{"formula": "ordered MgP0.5Sb1.5", "sg": "No. 36", "xc": "r²SCAN", "volume per atom [Å³/atom]": 31}